When the (110) surface plane of YAl2N3 (space group Cmc21, No. 36) (10.0 Å thick film) is calculated with PBE, the EA is 1.60 eV.
When the (11-20) surface plane of Mg3P2 (space group P-3m1, No. 164) (10.3 Å thick film) is calculated with HSEsol, the EA is 3.32 eV.
When the (10-11) surface plane of TiO2 (space group P3121, No. 152) (3.9 Å thick film) is calculated with HSE06, the EA is 4.25 eV. In experiments on TiO2 (rutile, P42/mnm), the electron affinity is 4 eV.
When the (10-10) surface plane of wurtzite ZnTe (space group P63mc, No. 186) (15.1 Å thick film) is calculated with HSE06@PBE, the EA is 3.38 eV. Experimentally, ZnTe (zincblende, F-43m) has an electron affinity of 3.53 eV.
We ran PBEsol on the (11-20) surface plane of SrZrBi2 (space group R-3m, No. 166) (8.6 Å thick film) and found that its EA is 3.67 eV.
We ran r2SCAN on the (11-20) surface plane of K4ZnP2 (space group R-3m, No. 166) (13.9 Å thick film) and found that its EA is 2.00 eV.
When the (110) surface plane of ScInN2 (space group P4/mmm, No. 123) (9.1 Å thick film) is calculated with PBEsol, the EA is 3.75 eV.
When the (11-20) surface plane of KO3Cl phase II (space group R3m, No. 160) (5.7 Å thick film) is calculated with HSE06@PBE, the EA is 0.82 eV.
When the (001) surface of InCl (space group Cmcm) (6.7 Å film) is calculated with PBE, the EA is 3.14 eV.
We ran SCAN on the (001) surface plane of tetragonal scheelite BiVO4 (8.7 Å thick film) and found that its EA is 5.32 eV.
We ran r2SCAN on the (110) surface plane of chalcopyrite BeSiAs2 (11.3 Å thick film) and found that its EA is 4.75 eV.
We ran r2SCAN on the (001) surface plane of GeSiO4 (space group C2, No. 5) (12.7 Å thick film) and found that its EA is 4.70 eV.
When the (11-20) surface plane of Al2AsSb (space group R3m, No. 160) (12.7 Å thick film) is calculated with HSE06, the EA is 4.03 eV.
When the (100) surface of ZrO2 (space group P42/nmc) (3.6 Å film) is calculated with PBE, the EA is 2.54 eV. When ZrO2 (phase not stated) is measured, the electron affinity is 2.07 eV.
We ran PBE+D3(BJ) on a two-dimensional (2D) nanosheet of Sb2S2BrI (space group Pmn21, No. 31) (layer count 1) and found that its EA is 3.84 eV.
We ran HSE03 on a two-dimensional (2D) nanosheet of H2NiO2 (space group P-3m1, No. 164) (4-layer-thick film) and found that its EA is 1.22 eV.
When the (11-20) surface plane of SrCdSnH2 (space group P3m1, No. 156) (9.5 Å thick film) is calculated with r2SCAN, the EA is 3.59 eV.
When the (11-20) surface plane of AlGaP2 (space group P3m1, No. 156) (9.7 Å thick film) is calculated with LDA, the EA is 4.20 eV.
We ran AM05 on the (10-10) surface plane of wurtzite BeO (space group P63mc, No. 186) (9.3 Å thick film) and found that its EA is 1.24 eV. Experimentally, BeO (P63mc) has an electron affinity of 1.5 eV.
We ran PBE+D3(BJ) on the (100) surface plane of K4NaCl5 (space group C2/m, No. 12) (6.4 Å thick film) and found that its EA is 1.95 eV.
When a two-dimensional (2D) nanosheet of Sb2Te3 (space group R-3m, No. 166) (2-layer-thick film) is calculated with PBE+D3(BJ), the EA is 4.26 eV.
When a two-dimensional (2D) nanosheet of InS (space group P63/mmc, No. 194) (layer count 1) is calculated with HSE06@PBE, the EA is 4.23 eV.
When a two-dimensional (2D) nanosheet of Sn2SSe3 (space group P21/m, No. 11) (layer count 1) is calculated with PBE0@PBE (remark: doubtful), the EA is 4.81 eV.
When the (100) surface plane of BaCdSbF (space group P4/nmm, No. 129) (4.6 Å thick film) is calculated with PBE, the EA is 3.02 eV.